Calculated properties

Au on Mo's site in amorphous MoN, mean over sites
functional: RPBE on r2SCAN geometries
remark: not checked against measurements; a learned potential made the glass; other atoms move most in some hops; some hops end in hardly any well; sites were chosen for an easy hop of the host's atom
vacancy-mediated migration barrier into an adjacent Mo vacancy: 0.43 eV

the aqueous oxidation of the Si-H bond of Si(CH3)3-H (a cluster model of hydrogen-rich SiC or SiCO) by HO2⁻, 3 further explicit waters, etchant at 1 mol/L, multistep oxidation
functional: ωB97M-V/SMD//B3LYP-D4
remark: this method missed its lab check
ΔG_PC relative to isolated reactants (T = 25 °C): -425.3 kJ mol⁻¹

amorphous GaZnO_x (Ga/Zn = 1/1), Zn atom (bonded to 4 O; 3.64 Å from the defect) at interstitial H (charge -1; as H on metal; nearest metals Zn at 1.7 Å, Zn at 1.8 Å, Zn at 2.3 Å, Zn at 2.4 Å and Zn at 2.7 Å)
functional: LAK on r2SCAN geometries
remark: such values missed their lab check; a learned potential made the glass; usually not the lowest form at this charge; includes a lasting rearrangement of the glass
⁶⁷Zn NMR quadrupolar coupling parameter C_Q: 11.8 MHz

cubic Al3Sc (scandium trialuminide) [Pm-3m], bismuth dopant on a scandium site
functional: DFT-r2SCAN
Bader charge on Bi: -0.66 e
magnetic moment on the Bi atom: 0 μ_B
Ω_rel: 15.7 Å3
minimum Bi-Al distance: 2.95 angstrom

tin cluster (n = 2) on a bare GaAs(110) substrate, unreacted adsorbed state
functional: rev-vdW-DF2
remark: the same calculation in r2SCAN+rVV10 missed its lab check
energy change on going from the flat-lying to the heaped or upright form: 1.41 eV

TS1 of Si-N scission by HF(aq) (silicon nitride modeled as the cluster Si(OH)3-NHSiH3), 2 further explicit waters, etchant at 1 mol/L, associative path; at this point: Si-F forms
functional: ωB97M-V/SMD//B3LYP-D4
Si-N Wiberg bond order (bond to the leaving group): 0.53
IAO net charge q(Si) of the central atom: 1.90 e
intrinsic atomic orbital (IAO) charge of the departing nitrogen: -0.94 e
Wiberg bond order of the Si–F bond being formed: 0.12

HF-modified (0.7 nm⁻²) reconstructed a-SiO2 surface with free OH, recoil ejection of F from the surface, single recoil event of 8.694 eV, outermost F knocked outward at 0° to the surface normal, 1 F-Si bond to the substrate, 1.45 nm² supercell at 0 K
functional: r2SCAN molecular dynamics
remark: a learned potential made the glass
restoring force on F at 5.97 fs: 4.81 eV/Å
restoring force on F at 13.03 fs: 3.85 eV/Å
restoring force on F at 21.64 fs: 2.30 eV/Å
restoring force on F at 30.64 fs: 1.20 eV/Å
restoring force on F at 42.64 fs: 0.60 eV/Å
restoring force on F at 54.64 fs: 0.29 eV/Å

dissociation of adsorbed HfNI2 into adsorbed HfNI and I on the Hf/N-terminated HfN(100) surface
functional: harmonic transition-state theory on optB88-vdW//rev-vdW-DF2
remark: the same calculation in rev-vdW-DF2 missed its lab check on barriers
lg(k_fwd/s⁻¹) at 200 °C: 5.7
lg(k_fwd/s⁻¹) at 300 °C: 6.9
lg(k_fwd/s⁻¹) at 400 °C: 7.8
log10 of the reverse rate coefficient in s⁻¹ per surface site at 300 °C, for unit coverages of the reacting species: 9.2

gas-phase ligand-exchange reaction Hf(N(CH3)2)4 + SiH2Cl2 → Hf(N(CH3)2)3Cl + SiH2ClN(CH3)2
functional: PBE0-D3(BJ)//ωB97X-D3(BJ)
remark: not checked against measurements; a far lower saddle may exist
TS enthalpy at 298 K relative to separated reactants (singlet pathway, step 2 of 2): -48.4 kJ mol⁻¹

O vacancy with added NH near the interface of amorphous Al2O3 on amorphous SiO2, 1.2 Å deep in a-Al2O3, measured from interface 1
functional: HISS
remark: one site in one model; the passivant doesn't stay bonded at the defect; the same calculation in HSE06 missed its lab check
thermodynamic transition level ε(+2/0) relative to the valence band maximum of amorphous Al2O3: 1.86 eV

product complex (PC) for the silylation In(CH3)3(g) + Si2Cl6(g) → In(SiCl3)(CH3)2(g) + SiCl3CH3(g), singlet state
functional: ωB97X-D3(BJ)
molar entropy at 298 K and 1 bar referenced to the isolated reactants: -171.9 J/(mol K)
additional inter-reactant In–Cl bond distance: 2.87 angstrom
order of the additional indium-chlorine bond between the two reacting species from Mayer analysis: 0.21
Hirshfeld charge of the first reactant fragment: 0.04 e

the gas-phase reaction CH2CCHCHCHCCH → CHCCHCCHCCH + H2
functional: r2SCAN-D4//PBE0-D3(BJ)
remark: not checked against measurements
molar reaction enthalpy at 298 K: 218.7 kJ mol⁻¹

free-standing (010) slab of polar orthorhombic (Pca21) ZrO2 with 6 cation layers, c-polar, 2×1 surface cell (54 Å²), clean faces, 1 Al_Zr + 1 H_i, both at the outermost cation layer
functional: r2SCAN+rVV10
remark: not checked against measurements
ΔE_sol(Al) (corundum + H2O in, monoclinic ZrO2 out): -0.935 eV per Al
doping-induced shift of the dopant-side vacuum level relative to the far-side vacuum level: -0.90 eV

MgO (magnesia), vacant magnesium site, net spin moment: 1 μB for charge -1, 0 μB for charge -2
functional: HISS
generalised configuration coordinate offset ΔQ between the -1 and -2 charge states: 1.69 amu^½ Å
ΔR_max between charge states -1 and -2: 0.16 angstrom

Ti-N bond cleavage of Ti(OH)3-NHTi(OH)3 by aqueous HO2⁻ with retention of its O-O bond, as a cluster model of the oxidised surface of a nitride of Ti, 3 extra explicit H2O, [etchant] = 1 M, incoming ligand coordinates to the metal first
functional: ωB97M-V/C-PCM//B3LYP-D4
remark: this method missed its lab check; includes the metal's uptake of water; the metal may hold too few waters; forms with a further bridge, which can be much lower, were left out
G_rel of the reactant complex (RC) at 25 °C, with the infinitely separated reactants set to zero: -88.0 kJ mol⁻¹
free energy of the Ti–O bond-forming transition state TS1 relative to the isolated reactants at 25 °C: -80.6 kJ mol⁻¹
Gibbs free energy of the first intermediate (bond intact, new non-water ligand on the metal) relative to the separated reactants at 25 °C: -79.0 kJ mol⁻¹
second-intermediate free energy referenced to the free reactants (bond not yet broken, entering group other than water bonded to the metal, 25 °C): -108.3 kJ mol⁻¹
Gibbs free energy of TS3 (H transfer) relative to the separated reactants at 25 °C: -106.2 kJ mol⁻¹
third-intermediate free energy relative to infinitely separated reactants (non-water ligand added to the metal, bond still intact, T = 25 °C): -127.2 kJ mol⁻¹

AlAs (aluminium arsenide), defect pair of a vacant aluminum site and a hydrogen interstitial, minimum-energy configuration at every charge state
functional: DFT-r2SCAN
remark: not checked against measurements
double acceptor level (2-/1-) above E_v: 0.86 eV
pressure coefficient of the energy separation from the VBM up to the (-1/-2) level: -7 meV/GPa
pressure dependence of the (-1/-2) level depth below E_C, d(E_C − E_T)/dP: -13 meV/GPa